First-principles data

- CH₈N₃O₃P (space group P2₁, #4): r²SCAN+rVV10 bulk modulus 18 GPa
- Ba₃Mg₃Zn₂ (space group Cmcm, #63): r2SCAN volume 33.0 Å³ per atom
- As₂Co₂Y (space group I4/mmm, #139): r2SCAN field gradient Vzz (Y) -2.12 ×10²¹ V/m², field gradient's asymmetry (Y) 0.00, field gradient Vzz (Co) -2.80 ×10²¹ V/m², field gradient's asymmetry (Co) 0.00, quadrupole coupling size (Co) 28.4 MHz, highest NQR line (Co) 6.10 MHz
- PtSbSr (space group P-6m2, #187): r²SCAN+rVV10 states at the Fermi level per eV per atom of its element (Sr 4d) 0.33, states at the Fermi level per eV per atom of its element (Pt 5d) 0.50, states at the Fermi level per eV per atom of its element (Sb 5s) 0.025, states at the Fermi level per eV per atom of its element (Sb 5p) 0.76
- CsYCdSe3 (space group Cmcm): r²SCAN+rVV10 hole mass (along a) 0.36 m_e, hole mass (along c) 1.6 m_e, hole mass (along b) 3.6 m_e
- CaIrO₆Rh (space group P-31c, #163): HSE06 computed least direct gap 0.88 eV
- Ca₂In₇Mg₁₂ (space group P-3, #147): r2SCAN resistivity times mean free path along worst axis 32.9 ×10⁻¹⁶ Ω m²
- CaRuF6 (space group R-3): r2SCAN field gradient Vzz (Ca) -1.14 ×10²¹ V/m², field gradient's asymmetry (Ca) 0.11, quadrupole coupling size (Ca) 1.12 MHz, highest NQR line (Ca) 0.240 MHz, field gradient Vzz (Ru) 25.0 ×10²¹ V/m², field gradient's asymmetry (Ru) 0.05